Computed values

Mn₂GeSe₄ (space group I4̄2m), -0.8% [001] uniaxial strain
functional: r²SCAN
remark: doubtful: it relaxed to a cell whose proportions differ from the given one's by over 8%
conduction-band effective mass: 0.90 m_e

CaSe2 (space group C2/c)
functional: PBEsol
formation energy from the elements: -1.28 eV per atom

HfZrTaS₆, isolated sheet
functional: LDA
electronic density of states near the Fermi level (within about 0.2 eV): 0.353 states/eV per atom

RuN₄ (space group P1̄)
functional: HSE06
electronic density of states near the Fermi level (within about 0.2 eV): 0.017 states/eV per atom